formula, symmetry, case, method, result
Ca2TiGeN4, I-4, "biaxial ε_∥ = -1%, (001) plane", DFT (PBE), volume per atom 14 Å³ per atom
magnesium hafnate, Cmce, -, HSE06@PBE, calculated bandgap 4.9 eV